Al-terminated Al3Ti(110) slab with Rh substituted at one Al site 1.1 Å below the surface by BEEF-vdW on rescaled rev-vdW-DF2 geometries (remark: the same calculation in rev-vdW-DF2 missed its lab check on pure metals) -> E_sub (Rh replacing Al, solid Rh and Al as references) -0.39 eV, segregation energy ΔE_seg referenced to a like site 4.0 Å beneath the surface (negative values favour this site) -0.85 eV
substitutional antimony on an zirconium site in a-ZrB2, mean of the per-site values by RPBE on r2SCAN geometries (remark: not checked against measurements; a learned potential made the glass) -> formation energy of the substitutional atom, bulk Sb and Zr references 3.90 eV
single Mo-for-Ni substitution 1.4 Å under the terminating Al plane of NiAl(100) by r2SCAN+rVV10 on rescaled rev-vdW-DF2 geometries (remark: the same calculation in rev-vdW-DF2 missed its lab check on pure metals; the clean slab may be magnetic) -> Mo_Ni defect formation energy (μ_Mo from solid Mo, μ_Ni from ferromagnetic bulk Ni) 1.22 eV
Zr_W in WSi2(112) (tetragonal, Si-terminated, site depth 3.1 Å) by RPBE on rescaled rev-vdW-DF2 geometries (remark: the same calculation in rev-vdW-DF2 missed its lab check on pure metals) -> E_sub (Zr replacing W, solid Zr and W as references) 0.05 eV, segregation energy ΔE_seg referenced to a like site 5.1 Å beneath the surface (negative values favour this site) -0.34 eV
substitutional Ga at a top-layer Sc site of the Sc-terminated ScSi(010) surface, axes c < a < b by RPBE on rescaled rev-vdW-DF2 geometries (remark: the same calculation in rev-vdW-DF2 missed its lab check on pure metals; run without spin, though it may be magnetic) -> ΔE for host + GaH3(g) → host with Ga in place of one Sc + 3/2 H2(g) + Sc(s) 0.52 eV
ε-TaN(10-11), N-terminated, with one N at 0.8 Å depth replaced by Mg, magnesium relaxes away from the ideal site by RPBE on rescaled rev-vdW-DF2 geometries (remark: the same calculation in rev-vdW-DF2 missed its lab check on pure metals) -> substitutional formation energy of Mg on the N site relative to bulk Mg and NH3(g) − 3/2 H2 0.96 eV
Nb in place of one Ir atom 2.2 Å below the stepped Ir(211) surface by rev-vdW-DF2 (remark: this method missed its lab check on pure metals) -> E_sub (Nb replacing Ir, solid Nb and Ir as references) -2.31 eV, segregation energy ΔE_seg referenced to a like site 4.6 Å beneath the surface (negative values favour this site) -0.46 eV
substitutional Mo at the Ti site 0.8 Å below the Si/Ti-terminated TiSi(210) surface, b < c < a setting by rev-vdW-DF2 (remark: this method missed its lab check on pure metals) -> E_sub (Mo replacing Ti, solid Mo and Ti as references) 0.75 eV, segregation energy ΔE_seg referenced to a like site 5.1 Å beneath the surface (negative values favour this site) -0.20 eV
substitutional lithium on an zirconium site in a-Ni50Zr50, mean of the per-site values by PBEsol on r2SCAN geometries (remark: not checked against measurements; a learned potential made the glass; only 2 sites gave a value) -> formation energy of the substitutional atom, bulk Li and Zr references 0.78 eV
single Mg_Si substitution 2.7 Å below the Si-terminated (10-11) surface of hexagonal MoSi2 by RPBE on rescaled rev-vdW-DF2 geometries (remark: the same calculation in rev-vdW-DF2 missed its lab check on pure metals) -> E_sub (Mg replacing Si, solid Mg and Si as references) 1.25 eV, segregation energy ΔE_seg referenced to a like site 4.5 Å beneath the surface (negative values favour this site) -0.13 eV
Ni in place of one Si atom in the top plane of the Si/Ti-terminated C54-TiSi2(131) surface, axes a < b < c, Ni relaxes off the site by r2SCAN+rVV10 on rescaled rev-vdW-DF2 geometries (remark: the same calculation in rev-vdW-DF2 missed its lab check on pure metals) -> ΔE_subst with ferromagnetic Ni(s) as source and Si(s) as sink 0.83 eV, segregation energy ΔE_seg referenced to a like site 4.6 Å beneath the surface (negative values favour this site) -0.42 eV
P on W's site in amorphous W2C, mean over sites by PBEsol on r2SCAN geometries (remark: not checked against measurements; a learned potential made the glass) -> formation energy of the substitutional atom, bulk P and W references 0.52 eV